Calculated properties

gaseous CrCpF, name: (cyclopentadienyl)fluorochromium by ωB97M-V//ωB97X-D3(BJ) (remark: not checked against measurements) → IP_vert 7.36 eV, first adiabatic ionization energy 7.11 eV, E(neutral) − E(anion) with both at the neutral equilibrium geometry 0.41 eV, adiabatic electron affinity 0.81 eV, vertical detachment energy (VDE) of the anion 1.38 eV
gaseous Ru(CO)4(py), name: tetracarbonyl(pyridine)ruthenium by PBE0-D3(BJ)//ωB97X-D3(BJ) (remark: not checked against measurements) → IP_vert 7.46 eV, first adiabatic ionization energy 6.52 eV, E(neutral) − E(anion) with both at the neutral equilibrium geometry 0.57 eV, adiabatic electron affinity EA_ad (anion fragments into a weakly bound complex) 1.22 eV, negative-ion vertical detachment energy (ion made up of loosely held fragments) 2.72 eV
gaseous VCpF, name: (cyclopentadienyl)fluorovanadium by B2GP-PLYP-D3(BJ)//ωB97X-D3(BJ) (remark: not checked against measurements) → IP_vert 7.36 eV, first adiabatic ionization energy 7.21 eV
gaseous NbF5(SMe2), name: (dimethyl sulfide)pentafluoroniobium by B2GP-PLYP-D3(BJ)//ωB97X-D3(BJ) (remark: not checked against measurements) → IP_vert 10.40 eV, adiabatic IP (cation fragments into a weakly bound complex) 9.15 eV, E(neutral) − E(anion) with both at the neutral equilibrium geometry 0.70 eV, adiabatic electron affinity 1.48 eV, vertical detachment energy (VDE) of the anion 2.05 eV
gaseous NbCl4(NHtBu), name: (tert-butylamido)tetrachloroniobium by r²SCAN-D4//ωB97X-D3(BJ) (remark: not checked against measurements) → IP_vert 9.38 eV, E(neutral) − E(anion) with both at the neutral equilibrium geometry 2.00 eV, adiabatic electron affinity 2.58 eV, vertical detachment energy (VDE) of the anion 2.79 eV
gaseous GaMe2(tBu), name: (tert-butyl)dimethylgallium by CCSD(T)//ωB97X-D3(BJ) → IP_vert 8.55 eV
gaseous triaz, name: the neutral radical of the 1,3-diisopropyltriazenido ligand by CCSD(T)//ωB97X-D3(BJ) (remark: not checked against measurements) → IP_vert 7.92 eV, E(neutral) − E(anion) with both at the neutral equilibrium geometry 1.29 eV, vertical detachment energy (VDE) of the anion 2.36 eV
gaseous Al(iPr)3, name: triisopropylaluminium by CCSD(T)//ωB97X-D3(BJ) → IP_vert 8.56 eV, first adiabatic ionization energy 7.80 eV